MgMo2CH4 (P-3m1) was studied in r2SCAN, where its magnetization M equals 0.00 Bohr magnetons per atom.

Within r2SCAN, TbPdIn (P-62m) (remark: 4f moments left out) is found to have a magnetization M of 0.00 Bohr magnetons per atom.

Within r2SCAN, monoclinic FeGe is found to have a magnetization M of 1.14 Bohr magnetons per atom. Measurements on FeGe (B20, P213) find a saturation moment per atom of 0.5 μB (bulk, field-saturated helimagnet).

PbBiAsTe (Pmm2) was studied in vdW-DF3-opt2, where its magnetization M equals 0.00 Bohr magnetons per atom.

Cs2Na3(CN2)2(N3) (Fmmm) was studied in r2SCAN, where its magnetization M equals 0.00 Bohr magnetons per atom.

Zn2Os(CN)6 (Immm) was studied in r²SCAN+rVV10, where its magnetization M equals 0.00 Bohr magnetons per atom.

Cd2SiO4 (I-42m) was studied in r2SCAN, where its magnetization M equals 0.00 Bohr magnetons per atom.

Within r2SCAN, ScCuSi (P63/mmc) is found to have a magnetization M of 0.00 Bohr magnetons per atom.

Zr6CoAs2 (P-62m) was studied in r2SCAN, where its magnetization M equals 0.00 Bohr magnetons per atom.

Within r²SCANh, K2HgCdSb2 (P-4m2) is found to have a magnetization M of 0.00 Bohr magnetons per atom.

Sr3TlAs3 (Cm) was studied in r2SCAN, where its magnetization M equals 0.00 Bohr magnetons per atom.

Within r²SCAN+rVV10, Ti5SiSb2 (I4/mcm) is found to have a magnetization M of 0.00 Bohr magnetons per atom.

Within HSE06, Mg3H4F2 (C2/m) is found to have a magnetization M of 0.00 Bohr magnetons per atom.

InHf4N3 (P63/mmc) was studied in r2SCAN, where its magnetization M equals 0.00 Bohr magnetons per atom.

Within PBEsol, Th3C2N (P-3m1) is found to have a magnetization M of 0.00 Bohr magnetons per atom.

Within PBEsol, CaYCdIn (F-43m) is found to have a magnetization M of 0.00 Bohr magnetons per atom.

beta-SnS (Cmcm) was studied in vdW-DF3-opt2, where its magnetization M equals 0.00 Bohr magnetons per atom.

BaSrB4C4 (P4/m) was studied in r2SCAN, where its magnetization M equals 0.00 Bohr magnetons per atom.

Ac2CoRhO6 (R-3) was studied in r²SCAN+U (remark: the magnetic order is undecided), where its magnetization M equals 0.40 Bohr magnetons per atom.

SbSeI (Pnma) was studied in HSE06+D3, where its magnetization M equals 0.00 Bohr magnetons per atom.

Er3CuSiS7 (P6_3) was studied in r²SCAN+rVV10 (remark: 4f moments left out), where its magnetization M equals 0.00 Bohr magnetons per atom.

Within HSE06+D3, Li2ThP2 (P-3m1) is found to have a magnetization M of 0.00 Bohr magnetons per atom.

Within r2SCAN, CaMgAu (Pnma) is found to have a magnetization M of 0.00 Bohr magnetons per atom.

Within r2SCAN, PbHgO3 (R3c) is found to have a magnetization M of 0.00 Bohr magnetons per atom.

K2GeBr6 (Fm-3m) was studied in r2SCAN, where its magnetization M equals 0.00 Bohr magnetons per atom.

Within r2SCAN, Li3Sn (P6_3/mmc) is found to have a magnetization M of 0.00 Bohr magnetons per atom.

MgPtPb (F-43m) was studied in r2SCAN, where its magnetization M equals 0.00 Bohr magnetons per atom.

Ca2Cu3Ga (Cm) was studied in r2SCAN, where its magnetization M equals 0.00 Bohr magnetons per atom.

Within r2SCAN, Hf6Co8Be15 (Fm-3m) (remark: the magnetic order is undecided) is found to have a magnetization M of 0.00 Bohr magnetons per atom.

Within r2SCAN, Li2ScAl (I4/mmm) is found to have a magnetization M of 0.11 Bohr magnetons per atom.

Chevrel phase InMo6S8 was studied in r²SCAN+rVV10, where its magnetization M equals 0.00 Bohr magnetons per atom.

PdPt3S4 (Fmmm) was studied in r2SCAN, where its magnetization M equals 0.00 Bohr magnetons per atom.